DFT results

At the MACE-MPA-0 (machine-learned potential) level, KBiRu2O6 in P4/mmm shows a bulk modulus of 160 GPa.
At the PBEsol level, Zn4Se3Te in P3m1 shows a bulk modulus of 60 GPa.
At the PBEsol level, LiAg2In in Fm-3m, No. 225 (using the LiAg2Ge cell parameters) shows a bulk modulus of 123 GPa.
At the PBE level, Ba2PbSnO6 in Fm-3m shows a bulk modulus of 113 GPa.